Simulation summary

When a 2-atom Ta cluster on Si(111), with one CH3 on each top Si atom (lowest form found, unreacted with the surface) is calculated with rev-vdW-DF2 (remark: the same calculation in r2SCAN+rVV10 missed its lab check; rests on an intact structure that is metastable against reacting with the surface; a lower structure may have been missed), the energy per atom relative to the bulk metal is 5.54 eV and the binding energy per atom against free atoms (positive if bound) is 2.71 eV.

When a cluster of 3 Ir atoms on the clean Ti termination of TiN(111) (lowest form found, unreacted with the surface) is calculated with r2SCAN+rVV10 (remark: this method missed its lab check; the slab's magnetism may be an artefact), the energy per atom relative to the bulk metal is -0.39 eV and the binding energy per atom against free atoms (positive if bound) is 7.96 eV.

We ran r2SCAN+rVV10 on Ir_4 cluster on β-Si3N4(10-10) with 4.5 NH2 and 4.5 NH groups per nm² (lowest form found, unreacted with the surface) (remark: this method missed its lab check; a lower flat form between the capping groups may have been missed; rests on an intact structure that is metastable against reacting with the surface) and found that its energy per atom relative to the bulk metal is 3.13 eV, its binding energy per atom against free atoms (positive if bound) is 4.45 eV and its energy to split into adsorbed clusters of 2 and 2 atoms is 3.93 eV.

When Cu_2 cluster adsorbed on a freestanding MoS2 monolayer with a top-side S vacancy concentration of 1/16 (lowest form found, unreacted with the surface) is calculated with rev-vdW-DF2 (remark: the same calculation in r2SCAN+rVV10 missed its lab check; a much lower form may have been missed), the energy per atom relative to the bulk metal is 1.21 eV and the binding energy per atom against free atoms (positive if bound) is 2.39 eV.

We ran DFT-PBEsol on a 3-atom Ru cluster on α-cristobalite SiO2(101) with 4.9 single silanols per nm² (lowest form found, unreacted with the surface) (remark: the same calculation in r2SCAN+rVV10 missed its lab check; rests on an intact structure that is metastable against reacting with the surface; the flat form isn't level) and found that its energy per atom relative to the bulk metal is 4.31 eV and its binding energy per atom against free atoms (positive if bound) is 3.46 eV.

When a 4-atom W cluster on bare monoclinic HfO2(-111) (lowest form found, unreacted with the surface) is calculated with DFT-PBEsol (remark: the same calculation in r2SCAN+rVV10 missed its lab check), the energy per atom relative to the bulk metal is 3.23 eV and the binding energy per atom against free atoms (positive if bound) is 5.92 eV.